HSE06 run on Zn2SnO4 (P4122), Sb on Zn's site, on the 4c site with 4 O neighbours at a mean 1.99 Å (remark: the host's gap may be too narrow) finished: transition level above valence band (+3/+1) = 1.84 eV, transition level below conduction band (+3/+1) = 1.49 eV
ωB97X-D3(BJ) run on gaseous TaFCl2⁺, doublet, cation of: dichlorofluorotantalum finished: zero-point energy = 0.126 eV
r²SCAN+rVV10 run on slab model of the monoclinic HfO2 (110) surface (P21/c, free-standing, 8 cation layers), 2 N substituted for 3 O, 1× per 38 Å² surface cell on each side (remark: not checked against measurements) finished: effective coordination number in cation layer 1 (counted from the surface, mean of both faces) = 4.9, effective coordination number in cation layer 2 (counted from the surface, mean of both faces) = 6.4, effective coordination number in cation layer 3 (counted from the surface, mean of both faces) = 6.8, effective coordination number in cation layer 4 (counted from the surface, mean of both faces) = 6.6
transition-state theory on rev-vdW-DF2//r²SCAN+rVV10 run on clean (111) surface of copper, HfCl4 adsorbed on a full inhibitor layer of CF3COOH (bound by CF3COOH → C2O2F3* + ½ H2; 6.1 per nm²), 10 Pa gas pressure, 1.48 nm² cell (remark: not checked against measurements; with estimated vibrations) finished: log10 of the equilibrium fractional coverage by the intact molecule, ignoring reactions (250 °C) = -10.7
ωB97M-V//ωB97X-D3(BJ) run on gas-phase dissociation Ti(OEt)3 → Ti(OEt)2 + OEt (remark: not checked against measurements; a structure keeps a stray imaginary mode) finished: bond dissociation energy at 0 K = 4.53 eV
a collision-limit estimate on r²SCAN-D4//PBE0-D3(BJ) run on the gas-phase reaction Ru(CO)3(tBu-dad) → Ru(CO)3 + tBu-dad, tBu-dad: 1,4-di-tert-butyl-1,4-diazabutadiene (remark: not checked against measurements; the program warned about an electronic state) finished: log10 of an upper bound on the high-pressure rate constant in s⁻¹ (200 °C) = -10.1, log10 of an upper bound on the high-pressure rate constant in s⁻¹ (300 °C) = -4.6, log10 of an upper bound on the high-pressure rate constant in s⁻¹ (400 °C) = -0.8
r²SCAN-D4/SMD//B3LYP-D4 run on the aqueous cleavage of the Si-O bond of Si(OH)-O at a bridgehead of the cage Si(OSiH2O)3SiH (a cluster model of SiO2) by acid hydrolysis with H3O⁺, 3 further explicit waters, etchant at 1 mol/L, associative path (remark: this method missed its lab check; probably too high, as the hydronium must stay beside the bond) finished: Gibbs energy barrier at 25 °C (largest rise from the reactants or any minimum reached first) = 88.0 kJ/mol, log10 of the Eyring rate per bond in s⁻¹ (25 °C, 1 mol/L of etchant) = -2.6
r2SCAN run on Al at the Σ19 (116)[1-10] symmetric tilt grain boundary in bcc Mo, substitutional at a Mo site 0.9 Å from the GB plane, one solute per 0.61 nm² (remark: this method missed its lab check) finished: segregation energy from a substitutional site in bulk Mo (negative if bound) = -0.50 eV
r²SCAN+rVV10 run on pristine Ru(0001) slab, band of the in-plane vibration of H bonded to three Ru (the lower in wavenumber of 2 such; one mode per cell) at the reacting site after the step aniline → NHPh* + H* (aniline dissociates at a bond to H), in-plane cell area of 1.0 nm² (remark: such values missed their lab check in r2SCAN+rVV10; the product may have lower forms) finished: harmonic wavenumber = 767 cm-1, harmonic wavenumber with D in place of H = 543 cm-1
LDA run on Gd/Nb co-substituted ZrO2 (monoclinic, P21/c) with cation fractions of 6.25% and 6.25%, respectively, unstressed, disorder represented by a single Zr28Gd2Nb2O64 quasirandom cell (remark: not checked against measurements) finished: shortest edge of the pseudocubic cell = 5.093 Å, middle edge of the pseudocubic cell = 5.196 Å, longest edge of the pseudocubic cell = 5.242 Å
r²SCAN-D4//ωB97X-D3(BJ) run on gaseous SnCl2(NEtMe), name: dichloro(ethylmethylamido)tin (remark: not checked against measurements; the ion is at best metastable) finished: adiabatic ionization energy = 8.03 eV
transition-state theory on CCSD(T)//PBE0-D3(BJ) run on gas-phase reaction HfCl3(NEt2) → HfCl3(NHEt) + C2H4 (remark: not checked against measurements) finished: log10 of the high-pressure rate constant in s⁻¹ (200 °C) = -23.0, log10 of the high-pressure rate constant in s⁻¹ (300 °C) = -16.7, log10 of the high-pressure rate constant in s⁻¹ (400 °C) = -12.2
r²SCAN ΔSCF on r²SCAN+rVV10 geometries run on adsorbate-free (111) surface of CoSi2 with Si/Co/Si as its top three atomic layers, surface Co atom (bonded to 7 Si, and to C of the adsorbate; 0.5 Å below the adsorbate-free surface's top heavy atom) beside reacted hexafluorobutadiene (split into C4F5 (on Co and Si) and F (on Si)), at a coverage of 0.91/nm² (remark: its lab check passed, but had no case like this; its calibration, in a metal, may not carry over; other products may be lower) finished: core-level Co 2p3/2 binding energy (from the Fermi level, calibrated to one measured line) = 778.65 eV
transition-state theory on r²SCAN+rVV10 run on α-cristobalite SiO2(101) with 4.9 single silanols per nm², reaction O-H* + MoOCl4 → O-MoOCl3* + HCl, 1.63 nm² cell, gas at 10 Pa (remark: this method missed its lab check on sticking probabilities; a lower path may exist) finished: Arrhenius activation energy of the reaction from the adsorbed state (250 °C) = 0.64 eV, log10 of the prefactor of the reaction from the adsorbed state in s⁻¹ (250 °C) = 12.9, log10 of the rate constant of the reaction from the adsorbed state in s⁻¹ (250 °C) = 6.7, log10 of the reverse rate constant in s⁻¹ (250 °C) = 7.9, log10 of the reaction probability per collision (250 °C) = -2.7
ωB97X-D3(BJ) run on gaseous ICl3, name: iodine trichloride finished: harmonic wavenumber (mode 1 of 6 in ascending order) = 116 cm-1, harmonic wavenumber (mode 2 of 6 in ascending order) = 122 cm-1, harmonic wavenumber (mode 3 of 6 in ascending order) = 174 cm-1, harmonic wavenumber (mode 4 of 6 in ascending order) = 316 cm-1, harmonic wavenumber (mode 5 of 6 in ascending order) = 339 cm-1, harmonic wavenumber (mode 6 of 6 in ascending order) = 409 cm-1
HSE06 run on dhcp La, structure optimized with r2SCAN (remark: the structure isn't fully relaxed; the lattice has imaginary phonons at 295 K in one or more functionals) finished: mean Fermi velocity = 4.72 ×10⁵ m/s